Task: estimate the r²SCAN result for Nb5Ta4Co (P4/mmm, tetragonal).
Answer: computed VBM–CBM gap 0.00 eV

Task: estimate the HSE06+D3 result for CHCl3 (P6_3, hexagonal) (at 3 GPa).
Answer: computed minimum direct band gap 6.683 eV and hole effective mass mh* harmonically averaged over directions 2.897 m₀

Q: What does PBEsol give for Sr3As2O8 (R-3m, rhombohedral) (on the lattice of Sr3Nb2O8)?
A: The computed minimum direct band gap is 3.567 eV.

Q: What does PBEsol give for Ag9InSn2 (P-6m2, hexagonal) (-1.5% biaxial strain in the (0001) plane) (remark: doubtful)?
A: The elastic strain energy is 4.657 meV/atom.